Calculated properties

| Formula | Symmetry | Method | Result |
|---|---|---|---|
| WP2 | No. 36 | phonons alone in r2SCAN, at 300 K | r2SCAN electron mean free path at 300 K 16.8 nm |
| Na2ZnGeO4 | No. 7 | DFT (r2SCAN) | calculated density 3.89 g cm⁻³; E_hull (compound itself excluded from the hull) -20 meV per atom; energy of cohesion 4.25 eV/atom |
| SrCaN | No. 160 | phonons alone in PBEsol, at 300 K | electron mean free path at 300 K 31.7 nm |
| Y5RuGa | No. 2 | DFT (r2SCAN) | calculated E_gap 0.0 eV |
| Ga2PSCl | No. 156 | hybrid DFT (HSE06) | calculated minimum direct band gap 1.95 eV |
| ZrHS | No. 187 | DFT (PBEsol) | logarithmically averaged phonon energy ħω_log 16.9 meV; λ_L (clean limit) 58 nm; clean-limit coherence length 6 nm; relative spread of the superconducting gap Δ_k across the Fermi surface 42 %; λ × mean-squared phonon energy 3626 meV² |
| NaCl-type MgSe | - | DFT (PBEsol) | magnetization M 0.0 μB/atom |
| Cd2SeCl2 | No. 164 | r2SCAN+rVV10, averaged at 300 K | average hole effective mass 1.29 m_0 |
| KSb3Te2 | No. 164 | DFT (r2SCAN) | mean atomic volume 34 A^3/atom |
| SrCdSbP | P4/nmm | r2SCAN+rVV10 | ΔE_f -0.7 eV/atom |
| Li2HfO3 | No. 15 | DFT (r2SCAN) | static k value 29 |
| AcRhBi | F-43m | r2SCAN+rVV10 | mean atomic volume 29 A^3/atom |